[r²SCAN (VASP)] Ge in Fd-3m, #227, arsenic replacing germanium at the intrinsic stacking fault on the (111) plane, 0 charge state, its own carrier present, heavy-doping regime: Bader charge of As at the site nearest the fault plane = -0.4 e, distance from As on the site closest to the fault plane to its nearest Ge neighbor = 2.508 Å, off-center displacement of As at the site closest to the fault plane = 0.01 Å, Bader charge on As in the bulk-like region far from the fault = -0.4 e, d_min(As–Ge) far from the fault = 2.506 Å, off-site shift Δr(As) at a site remote from the fault = 0.00 Å
[r²SCAN+rVV10 on rev-vdW-DF2 geometries] adsorbate-free monoclinic HfO2(001) surface, ordered monolayer of the thiol C12H23F3S (R-SH → RS* + H*, R = 12,12,12-trifluorododecyl, H* on a surface anion) (remark: not checked against measurements; a small difference, which magnifies errors; at one density or more, includes a rearrangement of the surface): grafting energy per additional molecule between grafting densities of 2.53 and 3.79 nm⁻² (negative = favourable) = -2.7 eV
[PBEsol + Boltzmann transport with a constant mean free path] IrPdB in Fdd2, #43, r²SCAN meta-GGA geometry, axes labelled b, a, c from longest to shortest (remark: the same calculation in r2SCAN missed its lab check): nH(295 K) from the magnitude of the mean Hall coefficient = 4.26 ×10²² cm⁻³, μH/λ at 295 K (mean free path λ in nm) = 0.886 cm²/(V s)
[r²SCAN with HSE06 band edges] InAl7N8 in Cm, #8, Mn atom occupying an Al lattice site, chemically ordered alloy, 4b site, 4 N neighbors, mean bond length 1.90 Å (remark: this method missed its lab check on levels): zero-phonon transition energy for hole capture by the q = -1 defect = 2.59 eV, Franck–Condon relaxation energy on hole trapping by the -1 charge state = 0.67 eV, average phonon energy for hole capture in charge state -1 = 70 meV, lower bound on the Huang–Rhys factor S for hole capture in charge state -1 = 9.5, ΔEb (classical, nonradiative hole capture, q = -1) = 1.38 eV, 300 K emission peak width (FWHM) for capture of a VBM hole by the -1 charge state = 0.54 eV
[rev-vdW-DF2] AlH(Me-amd) adsorbed on Ir(111), Me-amd: N,N'-dimethylacetamidinate (remark: a bond is so stretched that an adsorbate may be little more than its pieces): net charge of the adsorbed species by Bader analysis = 1.24 e, work-function difference between the surface with and without the adsorbate, one adsorbate per 1.03 nm² = -1.78 eV, wavenumber of the stiffest harmonic adsorbate mode = 3052 cm⁻¹
[r²SCAN on HSE06 geometries] bixbyite Y2O3, complex of a vacant O site and a vacant O site, charge +1, spin 1/2, about C2 symmetry, nucleus: O with 4 Y at 2.18 to 2.35 Å, 5.45 Å from the atom with the most spin, mean of 2 alike: ¹⁷O quadrupole coupling constant = -0.81 MHz, N↑ − N↓ in the atom's Voronoi cell = 0.007 electrons
[ωB97X-D3(BJ)] the gas-phase abstraction Cu(iPr-amd) + H → Cu(CH3CH(CH3)NC(CH3)NC(CH3)CH3) + H2, iPr-amd: N,N'-diisopropylacetamidinate: q_Cu (Hirshfeld, product 1) = 0.34 e, new H-H bond length (product 2) = 0.76 Å, Mayer bond index for the second product's new H-H bond = 1.00
[B2GP-PLYP-D3(BJ)//ωB97X-D3(BJ)] gas-phase dissociation Co(NH2)(chd) → Co(NH2) + chd, chd: 1,3-cyclohexadiene (remark: not checked against measurements; a ground state's spin is unsure; spin-contaminated): BDE(0 K) = 1.79 eV
[DFT (PBEsol)] Ni/graphene (single adatom), without surface reaction (remark: the same calculation in r2SCAN+rVV10 missed its lab check): adsorption energy relative to the isolated gas-phase atom (positive = exothermic) = 2.09 eV
[hybrid DFT (HSE06)] sinoite (Si2ON2), Ti interstitial defect (remark: a lower state may be missing; this method missed its lab check on levels): zero-phonon transition energy for hole capture by the q = +1 defect = 3.76 eV, Franck–Condon relaxation energy on hole trapping by the +1 charge state = 0.80 eV, average phonon energy for hole capture in charge state +1 = 81 meV, lower bound on the Huang–Rhys factor S for hole capture in charge state +1 = 9.9, ΔEb (classical, nonradiative hole capture, q = +1) = 2.73 eV, luminescence peak if a centre of charge +1 captures a hole radiatively = 2.96 eV
[r²SCAN+rVV10] polar orthorhombic (Pca21) Hf0.5Zr0.5O2 with Ga on 6.25% of the cation sites and compensating vacancies on 1.56% of the O sites, clamped to the polar phase's (111) plane at +2% biaxial strain, in its own lowest orientation, one quasi-random Hf15Zr15Ga2O63 cell: effective coordination number (ECN) of Ga = 5.1, mean bond length at Ga sites = 1.980 Å, effective coordination number (ECN) of Hf = 6.5, mean bond length at Hf sites = 2.132 Å, effective coordination number (ECN) of Zr = 6.4, mean bond length at Zr sites = 2.142 Å
[ωB97M-V/C-PCM//B3LYP-D4] OH⁻-mediated Ge–Si bond scission in the SiGe model cluster GeH(OH)2-SiH3 in water, 3 extra explicit H2O, [etchant] = 1 M, associative pathway (remark: this method missed its lab check; the change with temperature is unreliable; ωB97M-V's barriers for Ge and SiGe are far above those from measured etch rates): log10 k (Eyring, per bond, k in s⁻¹, 80 °C, 1 M etchant) = 0.8
[rev-vdW-DF2] reaction MoHCp(CO)3(g) + 1/2 (CH3)2NNH2(g) → Mo(s) + CpH(g) + 1/4 CH2CHCCH(g) + 1/2 CH3NCH2(g) + 3/2 CO2(g) + 1/2 HCN(g) (remark: this method missed its lab check, putting depositions too far uphill): ZPE-uncorrected reaction energy (electronic energies only) = 0.78 eV, free energy change of the reaction at 200 °C, 1 bar of each gas = -0.78 eV, free energy change of the reaction at 300 °C, 1 bar of each gas = -1.09 eV, free energy change of the reaction at 400 °C, 1 bar of each gas = -1.40 eV
[optB88-vdW//rev-vdW-DF2] Ru(PF3)(ads) → Ru(ads) + PF3(ads) on Ru(0001) (remark: this method puts whole depositions too far uphill; a bond is so stretched that an adsorbate may be little more than its pieces; a ligand is bound by another atom than usual): reaction energy for separately adsorbed reactants and products = -0.04 eV
[RPA+rSE@PBEsol//r²SCAN+rVV10] H2O adsorbed on bare bixbyite In2O3(111), coverage 0.56 per nm², intact: E_slab+ads − E_slab − E_ads,free = -0.88 eV
[ωB97X-D3(BJ)] gaseous HfS2⁺, doublet, cation of: hafnium disulfide: Hirshfeld charge q(Hf) = 1.12 e, Hirshfeld charge on each S atom = -0.06 e, integrated spin density on the Hf atom (Hirshfeld partitioning) = -0.07, Hirshfeld Nα − Nβ for each S atom = 0.53